Simulation summary

| Formula | Space group | Method | Remark | Result |
|---|---|---|---|---|
| NdPd2Pb2 | I4/mmm | DFT-PBEsol | not the ground state; doubtful: the run may have ended in a false, metastable or unconverged electronic or spin state | DOS within ~0.2 eV of EF 3.948 states/eV per atom; spin polarization near the Fermi level 83.92 % |
| NbFe3Te4 | P-43m | PET-OMat-S (machine-learned potential) | without LO-TO splitting | ω_max(Γ) 225 cm⁻¹ |